DFT results

VCo5 (Cmmm), (0 1 0) facet, 10.5 Å slab by LDA (remark: doubtful) => net spin moment 0.68 μB per atom
Mn4AlC2As (P-6m2), (11-20) facet, 4.4 Å slab by PBEsol => net spin moment 1.08 μB per atom
Fe2PdCo6 (C2/m) by PBEsol => net spin moment 1.71 μB per atom
Ir3Fe4 (I4/mmm) by GAM => net spin moment 1.93 μB per atom
A15 V3Al by r2SCAN => net spin moment 0.45 μB per atom
TiCo2Al2 (I4mm), (1 0 0) facet, 11.2 Å slab by PBEsol => net spin moment 0.24 μB per atom
Mn5Fe2 (C2/c), (0 0 1) facet, 12.5 Å slab by PBEsol (remark: doubtful) => net spin moment 0.14 μB per atom
CsNiBr3 (P63/mmc), (11-20) facet, 14.8 Å slab by PBEsol => net spin moment 0.40 μB per atom
Ni3AgAl4 (R3m) by r2SCAN => net spin moment 0.22 μB per atom
CoPtNiAl (R3m) by PBEsol+SOC => net spin moment 0.42 μB per atom
CeRh2Sn2 (P4/nmm) by r2SCAN => net spin moment 0.19 μB per atom
Fe4Pt3Pd2 (C2/m), (0 0 1) facet, 15.3 Å slab by r2SCAN+rVV10 => net spin moment 1.66 μB per atom
Fe2Co3Ge (P-3m1), (10-10) facet, 3.4 Å slab by HSE06 (remark: doubtful: the cells may be in different spin or electronic states, so their differences needn't come from the stated change) => net spin moment 2.03 μB per atom
Sc5TiIn6 (Immm) by HSE06 => net spin moment 0.31 μB per atom
TaFePt2 (I4/mmm), (100) surface, 5.7 Å film by HSE06 => net spin moment 0.80 μB per atom
CsVMo2O8 (P-3m1), (10-10) facet, 4.9 Å slab by HSE06 => net spin moment 0.17 μB per atom
HfFe6Sn6 (P6/mmm), (10-11) facet, 12.2 Å slab by PBEsol (remark: not the ground state) => net spin moment 0.99 μB per atom
BaFe2Si2 (I4/mmm), (100) surface, 8.1 Å film by PBEsol => net spin moment 0.53 μB per atom
Co2Pt2Ni5 (C2/m), (0 0 1) facet, 10.8 Å slab by r2SCAN => net spin moment 0.99 μB per atom
MnAu3, (100) film, about 8 Å thick, with Cu for the outermost Au by r2SCAN => net spin moment 1.11 μB per atom
Al2V2O7 (C2/c), (0 0 1) facet, 14.5 Å slab by HSE06 => net spin moment 0.18 μB per atom
FeRh2Al8, thin film exposing the (001) face, ~11 Å thick, indexed on the ordered crystal's axes by HSE06 (remark: not the ground state) => net spin moment 0.10 μB per atom
CrOCl (Pmmn) by rev-vdW-DF2 => net spin moment 1.00 μB per atom
Cu2CoGeO5 (C2/m) by HSE06 (remark: doubtful) => net spin moment 0.33 μB per atom
Rh3Ni (Pmmm), (110) surface, 4.3 Å film by PBEsol (remark: doubtful) => net spin moment 0.24 μB per atom
Mn2HfWO8 (Cmmm) by PBEsol (remark: not the ground state) => net spin moment 0.67 μB per atom
Sc4CoCu3 (P4/mmm) by PBEsol => net spin moment 0.04 μB per atom
Cr5Co (Cmmm), (1 0 0) facet, 7.9 Å slab by PBEsol (remark: doubtful) => net spin moment 0.39 μB per atom
Sr2IrNiO6 (I4/m), (1 0 0) facet, 10.9 Å slab by r2SCAN (remark: doubtful) => net spin moment 0.30 μB per atom
trirutile Ta2VO6, (1 0 0) facet, 9.5 Å slab by PBEsol+U (remark: not the ground state) => net spin moment 0.33 μB per atom
V2Sn3Se10 (C2/m) by rVV10 => net spin moment 0.11 μB per atom
Co2Pd6Ni (Fmmm), (010) surface, 11.1 Å film by r2SCAN => net spin moment 0.79 μB per atom